Calculated properties

LDA gives FeSe (P6_3/mmc) (remark: doubtful: it relaxed to a cell whose proportions differ from the given one's by over 8%) a net magnetization of 0.00 Bohr magnetons per atom.

HSE06+D3 predicts that ordered ZrSe1.5Te0.5 (C2/m) (+1.5% uniaxial strain along [010]) has a calculated minimum direct band gap of 0.740 eV, a strain energy per atom of 2.325 meV atom⁻¹ and a uniaxial tensile stress (negative in compression) of 1.456 GPa.